First-principles data

[LAK on r²SCAN geometries] amorphous In-Ga-Zn-O (In:Ga:Zn = 2:3:1), O atom (neighbours Ga at 1.89 Å (which has 4 O), Zn at 1.98 Å (4 O), In at 2.13 Å (4 O), Ga at 2.18 Å (5 O); 3.51 Å from the defect) at an O vacancy holding one H (charge 0; as H on metal; the missing O was bonded to 2 In and 2 Ga; nearest metals Ga at 2.0 Å, In at 2.1 Å, Ga at 2.2 Å, In at 2.2 Å and Zn at 3.4 Å) (remark: a learned potential made the glass; it may ionize in a larger cell; this form is never the stable one in HSE06): s contribution to the local spin moment in the PAW sphere = 0.009 electrons, l = 1 projected spin population in the atom's PAW augmentation sphere = 0.049 electrons
[PBEsol on HSE06 geometries] silicon, Liᵢ-Au_{Si}, charge 0, spin 1, about C3v symmetry, nucleus: Si with 3 Si at 2.33 Å and 1 Au at 2.36 Å, 2.36 Å from the atom with the most spin (remark: the ground state is unsure): atomic spin population (Voronoi partitioning) = 0.031 electrons
[r²SCAN with HSE06 band edges] Dy2O3 [Ia-3], P on O's site, with chemical potentials relative to the elements of 0 eV for P and 0 eV for O (remark: an unsure finite-size correction; the guest's 4f shell is frozen; not checked against measurements): defect formation energy of the +7 charge state for E_F at the valence band edge = -7.76 eV, defect formation energy of the +6 charge state for E_F at the valence band edge = -6.09 eV
[r²SCAN ΔSCF] germanium, Ga_{Ge}-C_{Ge}, at the measured lattice, charge -1, atom: Ge with 1 C at 2.07 Å and 3 Ge at 2.49 to 2.51 Å, 2.1 Å from the defect (remark: such values missed their lab check; one k-point can split like atoms by about 0.3 eV): Ge 2p core-level shift relative to the perfect crystal = 0.12 eV, initial-state component of the germanium 2p XPS chemical shift, referenced to the defect-free host = 0.05 eV, final-state contribution to the Ge 2p core-level shift relative to the perfect crystal = 0.07 eV
[DFT-PBEsol] hydroxyl-terminated monoclinic HfO₂(1̄11) with 2.3 terminal and 2.3 bridged OH per nm², band of the bend of OH bonded to Hf (one mode per cell) at the reacting site before the step O-H* + SiCl4 → O-SiCl3* + HCl, cell area 1.3 nm² (remark: such values missed their lab check in r2SCAN+rVV10): harmonic vibrational frequency = 689 1/cm
[DFT (r2SCAN)] Ga₂O₃ in the amorphous phase, Ga atom (bonded to 5 O; 3.66 Å from the defect) at an O vacancy (charge 0; the missing O was bonded to 3 Ga; nearest metals Ga at 1.4 Å, Ga at 1.7 Å, Ga at 2.3 Å, Ga at 3.0 Å and Ga at 3.6 Å) (remark: such values missed their lab check; a learned potential made the glass): nuclear quadrupole coupling constant C_Q of ⁷¹Ga = 19.8 MHz, EFG tensor asymmetry = 0.55
[DFT (r2SCAN)] amorphous In-Zn mixed oxide with a molar In-to-Zn ratio of 2:1, O atom (bonded to 1 In and 3 Zn; 3.43 Å from the defect) at interstitial H (charge -1; as H on metal; nearest metals In at 2.0 Å, In at 2.1 Å, In at 2.8 Å, In at 3.0 Å and Zn at 3.0 Å) (remark: not checked against measurements; a learned potential made the glass; usually not the lowest form at this charge; includes a lasting rearrangement of the glass; without the cell's charged background, about 0.2 eV higher per unit of positive charge; with the core hole its sign may differ): initial-state contribution to the O 1s binding energy shift from the average over O atoms in the defect-free film = 0.01 eV, ΔE_B(O 1s, initial state) with respect to the same site in the defect-free cell = 0.11 eV
[RPBE] oxygen vacancy close to the interface between SiO₂ and the polar faces of 4H-SiC (model 3), 1.9 Å into the amorphous SiO2 from interface 1, the Si face, (0001), of 4H-SiC against SiO2, total charge 0, reaction: Si-Si + H2 → Si-H + H-Si (remark: one path at one site in one model; not checked against measurements): barrier height for the reverse reaction = 2.28 eV
[ωB97M-V/C-PCM//B3LYP-D4] HF-mediated cleavage of the Si–N bond in the Si-rich SiN_x cluster Si(SiH₃)₂(NH₂)–NHSiH₃ in aqueous solution, explicit solvation by 3 further H2O, 1 mol dm⁻³ etchant, by an associative mechanism (remark: this method missed its lab check; no saddle was found, so a constrained structure stands in for it; in ωB97M-V/SMD it lies below a neighboring minimum, so is no barrier from that side): ΔG‡ for Si-N bond cleavage via TS3 measured from the separated reactants at 25 °C = 1.4 kJ/mol
[LAK on r²SCAN geometries] amorphous In-Ga mixed oxide with a molar In-to-Ga ratio of 1:2, O atom (bonded to 2 In and 2 Ga; to 1 In and 2 Ga without the defect; 2.23 Å from the defect) at an O vacancy (charge +2; the missing O was bonded to 3 Ga; nearest metals Ga at 2.0 Å, Ga at 2.1 Å, Ga at 2.2 Å, In at 3.2 Å and Ga at 3.7 Å) (remark: such values missed their lab check; a learned potential made the glass; includes a lasting rearrangement of the glass): nuclear quadrupole coupling constant C_Q of ¹⁷O = -3.65 MHz
[RPBE//r²SCAN+rVV10] bare anatase TiO₂(101) surface, reaction Ti* + Hdmae(g) → Ti(dmae)* + H* (on O) (dmae = 2-dimethylaminoethoxide) at a top Ti atom (originally bonded to 5 O), 1.55 nm² surface cell (remark: not checked against measurements): ΔE of ligand uptake = -0.22 eV
[binary-encounter-Bethe (BEB) theory on G0W0 levels//ωB97X-D3(BJ)] gaseous SnCl2(PMe3), name: dichloro(trimethylphosphine)tin (remark: not checked against measurements): σ_ion (total, electron impact, 70 eV) = 25.1 Å², σ_ion (total, electron impact, 100 eV) = 23.6 Å², σ_ion (total, electron impact, 200 eV) = 17.8 Å², σ_ion (total, electron impact, 500 eV) = 10.0 Å², σ_ion (total, electron impact, 1000 eV) = 5.98 Å²
[r²SCAN+rVV10] Ru(0001) with hcp-site O at one-quarter-monolayer coverage in a (2×2) arrangement, band of the rock of CH3 bonded to three Ru (the higher in wavenumber of 2 such; one mode per cell) at the reacting site after the step AlMe3 → AlMe2* + Me*, cell area 1.0 nm² (remark: such values missed their lab check in r2SCAN+rVV10; the product may have lower forms): harmonic vibrational frequency = 666 1/cm, harmonic wavenumber after deuteration (H → D) = 500 1/cm
[HSE06 (partly with r²SCAN force constants) + T-matrix] 3C-silicon carbide [F4̄3m, No. 216], O_{C}, q = +1, 1 unpaired spin (remark: not checked against measurements; the defect's scattering is probably a little low; a charged defect's resonance can depend on the cell's size; leaves out scattering by the defect's spin or reorientation): lowest resonance frequency of phonon scattering from scattering phase shifts, sharp and broad resonances alike = 4.9 THz
[DD-PBE0 on HSE06 geometries] gallium arsenide, V_{As}-Ga_{As}, Q = +2, S = 1/2, point group ~Cs (remark: probably depends on the cell's size): total spin population on the As atoms = 0.46 electrons, total spin population on the Ga atoms = 0.54 electrons
[DFT-PBEsol] clean Al(111) surface, band of the rock of CH3 bonded to Si (the 3rd highest in wavenumber of 3 such; one mode per cell) at the reacting site before the step SiMe3* → SiMe2* + Me* (earlier: SiMe3(NMe2) dissociates at its bond to NMe2), cell area 1.1 nm² (remark: such values missed their lab check in r2SCAN+rVV10): harmonic vibrational frequency = 640 1/cm
[r²SCAN+rVV10] bare W(110), surface W atom (bonded to 10 W, and to N and Zr of the adsorbate; 0.1 Å above the adsorbate-free surface's top heavy atom) beside intact adsorbed ZrCp(NMe2)3, coverage 0.88 per nm² (remark: partly dissociated, with a bond stretched by over 18%): length of the shortest tungsten–tungsten bond = 2.71 Å, longest W–W bond length = 3.29 Å, d(W–N_ads) = 2.37 Å, d(W–Zr_ads) = 2.96 Å
[PBE0-D3(BJ) on r²SCAN+rVV10 geometries] amorphous GeO2, reaction Ge-O + NH3 → Ge-NH2 + H-O of one molecule with one Ge-O bond, lowest found in a search over such bonds (remark: the same calculation in r2SCAN+rVV10 missed its lab check on reaction energies; a learned potential made the glass): energy of the product minus that of the free molecule plus the empty glass = -0.80 eV
[HISS] zircon (ZrSiO₄), F_{O}, total spin moment of 1 μB in the 0 charge state and 0 μB in the -1 charge state, with a metastable structure in the 0 charge state (remark: one charge is never the lowest (negative U)): ΔQ (0/-1) = 2.27 amu^½ Å, ΔR_max between charge states 0 and -1 = 0.19 Å
[DFT (r2SCAN)] interstitial oxygen near the interface between amorphous Al₂O₃ and the underlying amorphous In₃GaZn₂O₈, 3.6 Å into the amorphous Al2O3 from interface 1, bonded to 1 Al + 1 In + 1 O at charge +1, bonded to 3 Al at charge -2, Fermi level at the VBM of amorphous In3GaZn2O8, against O2 molecules (remark: one site in one model; not checked against measurements): defect formation energy E_f for q = 0 = 1.21 eV, defect formation energy E_f for q = -2 = 2.87 eV
[r²SCAN on r²SCAN+rVV10 geometries] α-cristobalite SiO₂ (101) with silanol number α_OH = 4.9 nm⁻² (single silanols), Cl atom (in Cl2Sb; bonded to Sb; one of 2 alike) of the adsorbed product of the step O-H* + SbCl3 → O-SbCl2* + HCl, 0.61 nm⁻² coverage (remark: the product may have lower forms; less sure, as electrons probably drifted into a level that the hole pulls down): final-state partial charge on Cl from Bader analysis, including the charge of the core hole = 0.10 e, Bader electrons gained by the adsorbate upon core-hole creation (overestimates the charge transfer) = 0.15
[hybrid DFT (HSE06)] α-Al2O3 [R-3c], Zn on Al's site next to interstitial H, charge -1, spin 1/2, about C3 symmetry, nucleus: Al with 6 O at 1.86 to 1.98 Å, 2.79 Å from the atom with the most spin, mean of 6 alike (remark: this charge is never the stable one; the isotropic part lacks core polarization): isotropic ²⁷Al HFCC = -3.02 MHz, ²⁷Al anisotropic hyperfine constant b (A∥ = a + 2b) = 0.64 MHz
[B3LYP-D4/C-PCM] intermediate in the aqueous cleavage of the Ge-Ge bond of Ge(OGeH3)(GeH3)2-GeH3 (a cluster model of germanium under its native oxide) by OH⁻, 3 further explicit waters, etchant at 1 mol/L, direct path with no adduct; at this point: with the bond broken and a new group on the center (remark: a structure keeps a stray imaginary mode): Ge-Ge bond distance (bond to the leaving group) = 4.332 Å
[DD-r²SCAN] cubic Y2O3 [Ia-3], Mn on Y's site, on the Y site with 6 O neighbours at a mean 2.28 Å, net spin 4 μB at charge +2 and 3 μB at charge +1 (remark: the same atoms are lower as another defect; such values missed their lab check): vertical transition energy for radiative electron capture, initial charge state +2 = 4.45 eV
[rev-vdW-DF2] H-transfer step from adsorbed Rh(CH₂CHCHCH₂) to the Rh(100) surface, Rh(CH₂CHCHCH₂)* → Rh(CH₂CHCHCH)* + H*: transition-state C–H bond length for the bond being broken = 1.63 Å, ν_imag of the transition state (magnitude, slab frozen) = 789 1/cm, net Bader charge on the adsorbate in the activated complex = -0.16 e, ΔZPE‡ (forward) = -0.17 eV
[DFT-PBEsol] Mo monomer at a close-packed step on Nb(110) (remark: the same calculation in r2SCAN+rVV10 missed its lab check on metal adatoms; the adatom is metastable, as it's lower once it enters or rearranges the surface): adatom binding energy at the foot of the step, relative to the free atom (negative if bound) = -6.377 eV
[HISS] H interstitial near the Ge(001) interface with Al₂O₃, lower Ge(001)/Al₂O₃ interface 2, 6.8 Å into the Ge, charge +1 bonded to 2 Ge, charge -1 bonded to 1 Ge (remark: one site in one model; the same calculation in HSE06 missed its lab check): +1/-1 trap level above the germanium valence band edge = 0.58 eV
[rev-vdW-DF2] H₂* on (CH₃)₃CN-precovered Mo(321), 3.0 (CH₃)₃CN nm⁻², surface cell area 1.67 nm² (remark: this method missed its lab check on clean surfaces; the layer rearranges into a higher form than its reference, and a lower one may exist; an adsorbed state may be short-lived; it may split as it lands; the layer has a lower arrangement that the search missed; the search may have missed a lower arrangement of the layer): E_ad (negative = bound) = -0.20 eV
[ωB97M-V//ωB97X-D3(BJ)] gas-phase dissociative ionization e⁻ + Hf(OMe)4(py) → Hf(OMe)4⁺ + pyridine + 2 e⁻, py: pyridine (remark: not checked against measurements): 0 K thermochemical limit for the reaction = 9.80 eV
[r²SCAN+rVV10] (100) HfF₄ with one additional HfF₄ unit, added Hf atom (originally bonded to 6 F) carrying 4 C2H5 (the surface has 4 F fewer), 1.52 nm² surface cell: Hf Bader charge = 2.26 e, total net charge on the ligands (Bader) = -1.99 e, outward relaxation of the Hf atom = 1.89 Å, shortest Hf–surface bond length = 2.44 Å, remaining surface coordination of the Hf atom, ligands excluded = 1
[TASK on r²SCAN geometries] cubic BN (F-43m) doped with Ge on 1.56% of the B sites (1.3×10²¹ cm⁻³), neutral dopants in a periodic supercell, undoped r2SCAN lattice parameters, without SOC (remark: the same calculation in HSE06 missed its lab check): optical effective mass of the undoped host in the rigid-band approximation at the same electron concentration = 0.397 mₑ, unscreened intraband plasma energy ħω_p of the dopant-free host with the Fermi level rigidly shifted to the same electron density = 2.15 eV
[HSE06 on r²SCAN geometries] tungsten disulfide, struck S lattice atom, 2H, PKA with 3 W neighbours, 150 atoms, T = 0 K, r2SCAN+rVV10 lattice, direction [-1 0.04 0.96 0.42], 4° from the closest bond vector, passing 0.2 Å from the W atom 2.4 Å ahead, one run with E_PKA = 17.2 eV (remark: not checked against measurements): max. PE over trajectory frames (perfect lattice taken as zero) = 14.98 eV